First-principles data

monoclinic Al₆N₂P₃Sb in Pm by MACE-MPA-0 (machine-learned potential) (remark: without LO-TO splitting) -> highest zone-center phonon frequency 581 cm-1
tetragonal CoPd₂Zn in P4mm by DFT (PBEsol) (remark: without LO-TO splitting) -> highest zone-center phonon frequency 256 cm-1
PdPtNiGa in P4/nmm by HSE06 hybrid DFT (remark: without LO-TO splitting) -> highest zone-center phonon frequency 228 cm-1
rhombohedral Zr₄Ru₂NiGa in R3̄m by SevenNet-0 (machine-learned potential) (remark: without LO-TO splitting) -> highest zone-center phonon frequency 170 cm-1